Simulation summary

* monoclinic scandium indium tungsten nitride ScInW2N6 (Pm, monoclinic): HSEsol computed E_gap 2.35 eV
* cubic MgHfIrIn intermetallic (F-43m, cubic): PBEsol average volume per atom 17.4 Å³/atom